bare Ge(001)-(2×1) surface, biaxial strain −3.0%, neutral Se atom on Ge's site, 1.20 nm² supercell; RPBE//r²SCAN+rVV10 (remark: r2SCAN+rVV10 missed its lab check; may include the trapping of the dopant's carrier); ΔE_seg (L9 → L1, surface layer), <0 favourable: -2.71 eV; E(layer 2) − E(layer 9): -1.53 eV; segregation energy from the ninth to the third atomic layer (between the dimer rows), negative if favourable: -0.67 eV; E_seg(9→3), site below a dimer row, negative = favourable: -1.22 eV; ΔE_seg (L9 → L4, trough site between dimer rows), <0 favourable: -0.43 eV; E(layer 6) − E(layer 9): -0.16 eV
bare Si(001)-(2×1) surface, biaxial strain −1.5%, neutral Bi atom on Si's site, 2.29 nm² supercell; HSE06-D3(BJ)//r²SCAN+rVV10 (remark: r2SCAN+rVV10 missed its lab check; its electronic state is in doubt; may include the trapping of the dopant's carrier; the reference's carrier lies at the surface, so it depends on that one's depth); ΔE_seg (L9 → L1, surface layer), <0 favourable: -2.26 eV; E(layer 2) − E(layer 9): -0.67 eV; segregation energy from the ninth to the third atomic layer (between the dimer rows), negative if favourable: -0.41 eV; E_seg(9→3), site below a dimer row, negative = favourable: -0.11 eV; ΔE_seg (L9 → L4, trough site between dimer rows), <0 favourable: -0.41 eV; energy change on moving the atom from the ninth to the fourth layer, beneath a dimer row: -0.19 eV
H-saturated Si(001)-(2×1) with in-plane strain ε_xx = ε_yy = +1.5%, neutral Sb atom on Si's site, cell area 2.44 nm²; r²SCAN+rVV10 (remark: this method missed its lab check; a state is metallic, and so sensitive to the k-mesh); segregation energy from the ninth atomic layer to the top atomic layer (negative if favourable): 0.28 eV; ΔE_seg, 9th-to-2nd-layer, negative = favorable: -0.11 eV; segregation energy from the ninth atomic layer to the third atomic layer (between the dimer rows), negative if favorable: -0.13 eV; E_seg (9th → 3rd atomic layer, beneath a dimer row), negative when favorable: 0.06 eV; segregation energy L9 → L4 (between dimer rows), negative if segregation is favoured: -0.11 eV; E_seg(9→4, under a dimer row), negative if favourable: 0.10 eV
hydrogen-terminated diamond (001) (2×1) surface, neutral As atom on C's site, 1.01 nm² supercell; RPBE//r²SCAN+rVV10 (remark: r2SCAN+rVV10 missed its lab check; a carrier lies partly on the slab's underside; includes a rearrangement of the surface; its electronic state is in doubt; may include the trapping of the dopant's carrier); ΔE_seg (L9 → L1, surface layer), <0 favourable: -5.60 eV; E(layer 2) − E(layer 9): -4.29 eV; energy of segregation from the ninth to the first atomic layer, with the H of that site evolved as ½ H2 gas, negative when favourable: -7.91 eV